Simulation summary

RPBE//r2SCAN+rVV10 predicts that the reaction SiH4(g) → SiH3* + H* (dissociative adsorption) at two neighbouring top atoms (bare Si and bare Si) on H/Si(111) surface, H-covered everywhere but the reaction site (1.15 nm² cell) (remark: not checked against measurements) has an adsorption energy before reaction (negative if bound) of 0.11 eV and a reaction energy (from the separated reactants to the product) of -2.06 eV.